Computed values

compound & case & method & remark & result \\
\hline
the C54 TiSi2(001) / one sheet of graphene / bcc Mo(110) junction & listed from the bottom up, matched at 7:28:21 surface cells, strained by up to 2.9%, each crystal's close-packed rows turned from the last one's by 7° then 4°, with a the shortest axis and c the longest, taking the sheet's zigzag rows & r2SCAN+rVV10 & an idealized interface & net Bader charge per unit area of the lower TiSi₂ 1.1 e/nm²; net Bader charge per area of the graphene -4.6 e/nm²; net charge per unit area of the top Mo from Bader analysis 3.5 e/nm² \\
C54 TiSi2(001) / about 5 Å of melt-quenched TiN / C54 TiSi2(001) junction & the lowest in energy of 3 small samples, listed from the bottom up, close-packed rows parallel, with a the shortest axis and c the longest & r2SCAN meta-GGA & a learned potential made the glass; the film has reacted with the leads & net Bader charge per unit area of the lower TiSi₂ 1.9 e/nm²; net sheet charge density of the TiN (Bader partitioning) -2.8 e/nm²; upper-TiSi₂ net Bader charge per unit area 0.9 e/nm² \\
C54 TiSi2(001) / 4 atomic planes of W2N (fcc metal with ordered N in half of its octahedral holes)(001) / C54 TiSi2(001) junction & stacked bottom to top, 7:8:7 surface unit cells, max. strain 2.5%, successive twists of 14° and 14° between close-packed directions, a < b < c setting & r2SCAN meta-GGA & an idealized interface; a layer is distorted or partly rebuilt & net Bader charge per unit area of the lower TiSi₂ 1.2 e/nm²; net sheet charge density of the W₂N (Bader partitioning) -2.3 e/nm²; upper-TiSi₂ net Bader charge per unit area 1.2 e/nm² \\
C54 TiSi2(001) / CsCl-type RhAl(110) junction & layers listed bottom to top, 5:8 surface-cell match, strain up to 1%, close-packed rows of each crystal rotated 23° from those of the previous one, a < b < c setting & r2SCAN meta-GGA & an idealized interface & net Bader charge per unit area of the lower TiSi₂ 2.0 e/nm²; upper-RhAl net Bader charge per unit area -2.0 e/nm² \\
C54 TiSi2(001) / fcc Rh(111) junction & listed from the bottom up, matched at 1:3 surface cells, strained by up to 1.3%, close-packed rows parallel, with a the shortest axis and c the longest & r2SCAN meta-GGA & an idealized interface & net Bader charge per unit area of the lower TiSi₂ 7.3 e/nm²; net charge per unit area of the top Rh from Bader analysis -7.3 e/nm² \\